Computed values

[DFT (PBEsol)] Cr2Ni5Rh (I4/mmm, No. 139): density of states within about 0.4 eV of the Fermi level = 1.244 states/eV per atom, spin polarisation near the Fermi level = 58.18 %, largest spin moment on one atom = 1.879 μB
[r2SCAN+SOC] HfTi4Al2C3 (R3m, No. 160): density of states within about 0.4 eV of the Fermi level = 0.320 states/eV per atom
[hybrid DFT (HSE06)] U2N2Te (I4/mmm, No. 139), substitutional O on the N site (O_N), site fraction 1/10: density of states within about 0.4 eV of the Fermi level = 0.169 states/eV per atom, spin polarisation near the Fermi level = 98.17 %, net spin moment of the cell = 21 μB, largest spin moment on one atom = 1.733 μB
[DFT (r2SCAN)] Y3Ag3Si2Ge (P31m), Sb substituting for Si, 1 in 6: density of states within about 0.4 eV of the Fermi level = 0.195 states/eV per atom
[HSEsol] Ti4MoRu3 (P4/mmm): density of states within about 0.4 eV of the Fermi level = 0.431 states/eV per atom
[r2SCAN+rVV10] CrCo3 (P4/mmm, No. 123), neutral vacant Cr site (Va_Cr), 32-atom supercell (remark: doubtful): density of states within about 0.4 eV of the Fermi level = 0.867 states/eV per atom, spin polarisation near the Fermi level = -33.88 %, net spin moment of the cell = 43.84 μB, largest spin moment on one atom = 2.748 μB
[DFT (PBEsol)] Ca5ZnPb3 (P63/mcm, No. 193): density of states within about 0.4 eV of the Fermi level = 0.597 states/eV per atom
[optB88-vdW] Pd4Ni2Ge2Si (Amm2), Au substituting for Pd (site 1 of 3), 1 in 16: density of states within about 0.4 eV of the Fermi level = 0.254 states/eV per atom
[DFT (PBEsol)] A15 V3Pd (Pm-3n), Li substituting for V, 1 in 24: density of states within about 0.4 eV of the Fermi level = 1.206 states/eV per atom
[DFT (PBEsol)] TlMnVBr6 (P312, No. 149), neutral vanadium self-interstitial, 27-atom supercell: density of states within about 0.4 eV of the Fermi level = 0.394 states/eV per atom, spin polarisation near the Fermi level = 97.53 %, net spin moment of the cell = 26 μB, largest spin moment on one atom = 4.436 μB
[DFT (r2SCAN)] NbPtSi (Pnma, No. 62), substitutional Ag on the Pt site (Ag_Pt), site fraction 1/8: density of states within about 0.4 eV of the Fermi level = 0.498 states/eV per atom
[DFT (LDA)] MgSc2Au (P4/mmm, No. 123), substitutional Ag on the Mg site (Ag_Mg), 25% Ag-doped: density of states within about 0.4 eV of the Fermi level = 0.844 states/eV per atom
[DFT (r2SCAN)] W2MoReS8 (Imm2, No. 44), substitutional Ta on the W site (Ta_W), site fraction 1/4 (remark: doubtful: the average over energy may be far from the value at the Fermi level itself, and can even change the other way): density of states within about 0.4 eV of the Fermi level = 0.287 states/eV per atom
[DFT (r2SCAN)] CsCl-type RhIn: density of states within about 0.4 eV of the Fermi level = 0.482 states/eV per atom
[hybrid DFT (HSE06)] MgSc2Ge2 (P4/mbm, No. 127), neutral vacant Mg site (Va_Mg), 30-atom supercell: density of states within about 0.4 eV of the Fermi level = 0.331 states/eV per atom
[DFT (PBEsol)] Sc6Ru5Fe (C2/m), Os substituting for Ru (site 1 of 3), 1 in 10: density of states within about 0.4 eV of the Fermi level = 0.945 states/eV per atom, spin polarisation near the Fermi level = -30.50 %, net spin moment of the cell = 4.108 μB, largest spin moment on one atom = 1.948 μB
[N12] TaMo3S7Te (P3m1), Sb substituting for S (site 1 of 7), 1 in 28: density of states within about 0.4 eV of the Fermi level = 0.210 states/eV per atom
[HISS] Hf3Ta2S5Se5 (P3m1, No. 156), neutral vacant Ta site (Va_Ta) (site 1 of 2), 45-atom supercell: density of states within about 0.4 eV of the Fermi level = 0.163 states/eV per atom
[r2SCAN+SOC] SrRuGe3 (P63/mmc, No. 194) (remark: doubtful: the average over energy may be far from the value at the Fermi level itself, and can even change the other way): density of states within about 0.4 eV of the Fermi level = 0.349 states/eV per atom
[hybrid DFT (HSE06)] Y2Ni4Ge3Si (P-4m2, No. 115), substitutional Au on the Ni site (Au_Ni) (site 2 of 3), site fraction 1/16: density of states within about 0.4 eV of the Fermi level = 0.364 states/eV per atom
[r2SCAN+rVV10] Hf4FeGa (P4/mcc, No. 124): density of states within about 0.4 eV of the Fermi level = 0.944 states/eV per atom
[DFT (LDA)] Ca2CoIn8 (P4/mmm, No. 123), neutral In self-interstitial (In_i), 33-atom supercell: density of states within about 0.4 eV of the Fermi level = 0.512 states/eV per atom
[rev-vdW-DF2] Au7Sb3 (P-1), neutral Sb vacancy (8-fold site), 30-atom cell: density of states within about 0.4 eV of the Fermi level = 0.381 states/eV per atom
[AM05] Sc4MoAl3 (Fmmm, No. 69) (remark: doubtful: the average over energy may be far from the value at the Fermi level itself, and can even change the other way): density of states within about 0.4 eV of the Fermi level = 0.691 states/eV per atom